According to PBEsol, Li6S2Se (space group #139) has a formation energy of -1.33 eV/atom.
At the r2SCAN level, Ge4S7Te (space group #6) (remark: doubtful: it includes the strain energy of another functional's geometry) shows a formation energy of -0.22 eV/atom.
At the HSE06 level, NbPd5Zn (space group P4/mmm) shows a formation energy of -0.53 eV/atom.
At the vdW-DF2 level, Zr2CuN (space group #160) shows a formation energy of -0.84 eV/atom.
According to HSE06, RbKCl2 (space group Fm-3m) has a formation energy of -2.01 eV/atom.
According to PBEsol+D3(BJ), Cs4AuLiAs2 (space group C2/m) has a formation energy of -0.59 eV/atom.
According to TM, Al4TiIr2 (space group #166) (remark: doubtful: it includes the strain energy of another functional's geometry) has a formation energy of -0.74 eV/atom.
At the PBEsol level, HgCdSr4As4 (space group #8) shows a formation energy of -0.94 eV/atom.
According to r2SCAN, Mg5Ag (space group #189) has a formation energy of -0.06 eV/atom.
At the r2SCAN level, HgSb2S4 (space group #12) shows a formation energy of -0.31 eV/atom.
According to PBEsol, ZnMgCd4Se5Te (space group #8) has a formation energy of -0.63 eV/atom.
According to PBEsol, Zn2BeMgS4 (space group #160) has a formation energy of -0.99 eV/atom.